PET-OMAD-S+D3(BJ) (machine-learned potential) run on Ga2SeTe (P-6m2, No. 187) (remark: without LO-TO splitting) finished: highest-frequency Γ mode without LO–TO splitting = 297 cm-1
WC run on MgHgSe2 (C2/m) finished: calculated minimum direct band gap = 1.142 eV